First-principles data

Q: What does transition-state theory with Eckart tunneling on PBE0-D3(BJ)//ωB97X-D3(BJ) give for BBr3 + CH3C(O)OH → BBr2OC(CH3)(O) + HBr (gas-phase protonolysis) (remark: the same calculation in ωB97M-V missed its lab check on rates; overstated, as the saddle lies below the reactants)?
A: The log₁₀ of the rate coefficient in cm³ molecule⁻¹ s⁻¹ at 100 °C in the high-pressure limit is -11.0, the log₁₀ of the rate coefficient in cm³ molecule⁻¹ s⁻¹ at 200 °C in the high-pressure limit is -11.8, the log₁₀ of the rate coefficient in cm³ molecule⁻¹ s⁻¹ at 300 °C in the high-pressure limit is -12.3 and the log₁₀ of the rate coefficient in cm³ molecule⁻¹ s⁻¹ at 400 °C in the high-pressure limit is -12.7.

Task: estimate the HSE result for a near-interface V_Ge for HfO2/SiO2 on Si0.75Ge0.25(001) with the in-plane lattice constant of Si (7.3 Å into the Si0.75Ge0.25 from interface 4, the lower (001) face of Si0.75Ge0.25 against SiO2, at a site bonded to 1 Ge + 3 Si) (remark: one site in one model; shallow levels aren't counted; the defect moves or rebonds away from this site).
Answer: equilibrium trap charge state with the Fermi level at E_v of Si0.75Ge0.25 0.00 e and stable charge state at the CBM of Si0.75Ge0.25 -2 e

Task: estimate the r2SCAN with a full core hole result for an O atom (neighbours Ga at 1.84 Å (which has 4 O), Zn at 2.02 Å (4 O), In at 2.03 Å (4 O); 3.01 Å from the defect) at an O vacancy (charge 0; the missing O was bonded to 1 In and 2 Zn; nearest metals Zn at 1.7 Å, Zn at 1.7 Å, In at 2.5 Å, Ga at 3.6 Å and Zn at 3.6 Å) in a-InGaZnO4 obtained at a quenching rate of 270 K ps⁻¹ (1 eV broadening, energy scale calibrated to ZnO's measured peak) (remark: not checked against measurements; a learned potential made the glass).
Answer: O K-edge absorption intensity at the top of peak 1 of 5 (as a cross section) 0.41 Mb, O K-edge XANES peak height (absolute cross section, 2nd of 5 peaks) 1.16 Mb, maximum cross-section of the 3rd of 5 peaks in the O K-edge absorption spectrum 0.65 Mb, peak absorption cross section σ_peak at the oxygen K edge (4th peak out of 5) 0.57 Mb and peak absorption cross section σ_peak at the oxygen K edge (5th peak out of 5) 0.48 Mb

Q: What does HSE06 on r2SCAN geometries give for a Zn atom (bonded to 4 O at 1.94 to 2.10 Å) in non-crystalline In-Zn oxide of metal composition In:Zn = 1:1 (defect-free, quenched sample 5) (remark: such values missed their lab check; a learned potential made the glass)?
A: The C_Q (e²qQ/h) of ⁶⁷Zn is 20.3 MHz.

Q: What does r2SCAN+rVV10 on r2SCAN geometries give for an extra Cr atom in amorphous Si3N4 (charge 0, mean over cells) (remark: not checked against measurements; a learned potential made the glass; the guest binds to a flaw of the glass in some cells; the glass settles at the lowest site, which raises the barrier; a lower path may be missing)?
A: The effective migration barrier over 10 Å, measured from the lowest site is 3.90 eV.

Task: estimate the r²SCAN result for a regular Si atom (as a self-trapping site) near the interface of SiO2 on Si3N4 (5.4 Å into the amorphous Si3N4 from interface 1, at a site bonded to 4 N, Fermi level at the VBM of amorphous Si3N4) (remark: one site in one model; not checked against measurements).
Answer: E_f(q = 0) relative to the neutral as-built site 0.00 eV

Task: estimate the TASK on r2SCAN geometries result for heavily nitrogen-doped ZnTe (F-43m, 1.1×10²¹ dopant atoms/cm³ on 6.25% of the tellurium sites) (periodic array of neutral dopants, at the undoped r2SCAN+rVV10 lattice, no spin-orbit coupling) (remark: not checked against measurements).
Answer: Ω_cell × rms hole–dopant matrix element M_kk′ for k and k′ 0.73 Å⁻¹ apart at 0.23 eV from the band edge 72 eV Å³

Task: estimate the ωB97M-V/SMD//B3LYP-D4 result for aqueous Si–N bond cleavage in Si(NH2)2F-N(SiH3)2 (Si3N4 cluster model) by H2O with the assistance of NH3 (3 further explicit waters, etchant at 1 mol/L, associative path) (remark: this method missed its lab check; probably overstates the barrier, as another protonated group would leave first; ωB97M-V's Si-N barriers are far below those from measured etch rates).
Answer: gas-phase electronic contribution to the activation free energy at 25 °C 112.1 kJ/mol, continuum solvation term of the activation Gibbs energy ΔG‡ at 25 °C -31.3 kJ/mol, zero-point correction to the Gibbs free energy barrier at 25 °C -10.9 kJ/mol, finite-temperature enthalpy correction to the Gibbs free energy barrier (without ZPVE) at 25 °C -3.1 kJ/mol and entropic component of the activation free energy (−TΔS, 25 °C) 8.4 kJ/mol